Simulation summary

| Crystal | Symmetry | System | Theory | Density of states within about 0.4 eV of the Fermi level [states/eV per atom] |
|---|---|---|---|---|
| Mg$_4$P$_2$Se | P4/mmm, No. 123 | Ag substituting for Mg (Ag$_\text{Mg}$) (next to 2 P and 2 Se), 1 in every 16 substituted | PBE | 0.413 |
| MoGeSi | I4mm | - | LDA | 0.182 |
| GeSi$_8$C$_3$ | P3m1, No. 156 | neutral vacancy on the Si sublattice (V$_\text{Si}$) (site 3 of 8), simulation box of 36 atoms | GFN1-xTB (tight binding) | 0.158 |
| In4P3N | P-43m | neutral N vacancy, 32-atom cell | PBEsol | 0.123 |